Simulation summary

compound  system  functional  remark  result
β-Si3N4(0001) with 6.0 Cl and 6.0 NH per nm²  etch step (*N)2SiCl2 + HCl(g) → (*N)SiCl3 + *NH (HCl breaking the Si-N back bond; once the site has reacted with 1 HCl; the site also has a dative bond to *NH2), 1.50 nm² cell  RPBE//r2SCAN+rVV10  r2SCAN+rVV10 missed its lab check on barriers; a barrierless path may exist; a higher saddle may lie on the way; includes the relief of any strain from the step before; other bonds change too; the saddle covers only a later part of the step  E_act (measured from the beginning of the reaction pathway) 5.43 eV; transition state energy E_TS referenced to the free reactants 3.00 eV
(101) surface of α-cristobalite SiO2 with a single-silanol density of 4.9 nm⁻²  etch step (*NH)SiF2(CH3) + HF(g) + NH3(g) → *NH2 + NH3(g) + SiF3(CH3)(g) (HF breaking the last Si-N back bond, with NH3 as the proton's relay), simulation box with 1.63 nm² in-plane area  RPBE//r2SCAN+rVV10  r2SCAN+rVV10 missed its lab check on barriers; a lower path may exist; a proton is already shared or passed in the adsorbed state  intrinsic activation barrier (referenced to the adsorbed reactants) 0.53 eV
F-terminated Ge(100)-(2×1) (one F per dimer atom)  etch step (*Ge)2GeF2 + H2O(g) → (*Ge)GeF2(OH) + *GeH (H2O breaking the Ge-Ge back bond; once the site has reacted with 1 F2), simulation box with 1.28 nm² in-plane area  HSE06-D3(BJ)//r2SCAN+rVV10 with a ωB97M-V cluster correction  r2SCAN+rVV10 missed its lab check on barriers  intrinsic activation barrier (referenced to the adsorbed reactants) 1.70 eV; transition state energy E_TS referenced to the free reactants 0.96 eV; reverse barrier 0.88 eV
amorphous AlF3  ligand transfer F* + Zn(C2H5)2 → C2H5* + ZnF(C2H5), which hands C2H5 to a top Al atom (originally bonded to 5 F), 1.39 nm² cell  RPBE//r2SCAN+rVV10  r2SCAN+rVV10 missed its lab check on barriers; a lower path may exist; one site of one small amorphous model; the barrier may be largely the molecule's release from another site; the saddle may be that of another motion  ΔE‡ relative to the adsorbed state 0.60 eV; apparent activation barrier relative to the separated reactants 0.88 eV; backward barrier from the adsorbed product state 0.03 eV
hydroxylated β-Ga2O3(010) (5.8 nm⁻² terminal OH, 5.8 nm⁻² bridging OH)  etch step *Ga + *OH + HBr(g) → *Ga-Br + H2O(g) (HBr turning OH into H2O), simulation box with 1.37 nm² in-plane area  r2SCAN+rVV10  not checked against measurements; a barrierless path may exist; a higher saddle may lie on the way; the saddle covers only a later part of the step  E_act (measured from the beginning of the reaction pathway) 0.21 eV; transition state energy E_TS referenced to the free reactants -0.87 eV
Si(100)-(2×1), with one NH2 and one H on each dimer, and every NH2 on the same side of the row  reaction N-H* + SiH3(NiPr2) → N-SiH3* + HNiPr2 (first ligand exchange), 1.18 nm² cell  RPBE//r2SCAN+rVV10  r2SCAN+rVV10 missed its lab check on barriers  transition-state energy above the adsorbed reactants 0.93 eV; transition state energy E_TS referenced to the non-interacting reactants 1.40 eV; backward activation energy from the adsorbed product complex 1.35 eV; overall barrier E_b (biggest climb from any state to a downstream state, up to and including desorption) 1.40 eV
amorphous GeSe2  reaction Se-Se + HBr → Se-Br + H-Se of one molecule with one Se-Se bond, mean over 3 typical bonds  r2SCAN on r2SCAN+rVV10 geometries  barely checked against measurements; a learned potential made the glass; probably about 0.2 eV too low, to judge by coupled cluster on molecules; many such bonds gave no path; at some sites the attacked bond doesn't fully break  E_act with respect to the molecule's most favorable state next to the bond 1.45 eV
clean (110) surface of W  reaction Me* + H* → CH4 (ligand's removal by adsorbed hydrogen; following CH4 → Me* + H*), slab model with a 1.13 nm² lateral cell  r2SCAN+rVV10  not checked against measurements  transition-state energy relative to an intermediate 1.80 eV; reverse activation energy from an intermediate 0.88 eV
amorphous Si2N2O surface bearing 1.7 NH2 groups, 3.4 OH groups and 3.4 NH groups per square nanometer  etch step (*NH)2(*O)Si(OH) + HF(g) → (*NH)2(*O)SiF + H2O(g) (HF replacing OH), 1.18 nm² slab cell, reaction at the Si with starting bonds of 1.62 and 1.66 Å to O and 1.70 and 1.73 Å to N, of which the 1.62 Å one is cleaved  rev-vdW-DF2//r2SCAN+rVV10  r2SCAN+rVV10 missed its lab check on barriers; its edge-sharing tetrahedra may be unusually reactive; one patch of a glass that a learned potential made; one site of one small amorphous model; the surface is metastable, as it has a lower form  intrinsic activation barrier (referenced to the adsorbed reactants) 1.43 eV
hydroxylated monoclinic-phase HfO2 (-111), OH site density 2.3 per nm² terminal plus 2.3 per nm² bridging  reaction O-H* + Mn(EtCp)2 → O-Mn(EtCp)* + EtCpH (first ligand exchange), slab model with a 1.31 nm² lateral cell  ωB97M-V//r2SCAN+rVV10  r2SCAN+rVV10 missed its lab check on barriers; a lower path may exist; crowded by its periodic images  transition-state energy relative to the adsorbed state 0.82 eV; backward barrier from the adsorbed products 0.70 eV
InF3(01-12) slab  ligand transfer F* + HCOOH → HCOO* + HF, which hands HCOO to a top In atom (originally bonded to 6 F), periodic surface cell, 1.17 nm² in area  RPBE//r2SCAN+rVV10  r2SCAN+rVV10 missed its lab check on barriers; a lower path may exist; the barrier may be largely the molecule's release from another site  ΔE‡ relative to the adsorbed state 1.24 eV; apparent activation barrier relative to the separated reactants 0.66 eV; backward barrier from the adsorbed product state 0.27 eV
Si0.5Ge0.5(100)-(2×1), with one Cl on each dimer atom  etch step (*Si)GeCl3 + *Si-Cl → *Si-*Si + GeCl4(g), where the two that stay were already bonded before the step (GeCl4 leaving, with a neighbour's Cl; once the site has reacted with 2 HCl), at the Ge that starts bonded to Cl at 2.15, Cl at 2.16, Cl at 2.16 and Si at 2.45 Å, whose 2.45 Å bond breaks, 1.22 nm² cell  r2SCAN+rVV10  this method missed its lab check on barriers; a higher saddle may lie on the way; includes the strain of a crowded layer; one random arrangement of the alloy; the saddle covers only part of the step  reaction barrier 1.55 eV; max(E_later − E_earlier) over all pairs of states on the reaction pathway, desorption included 1.69 eV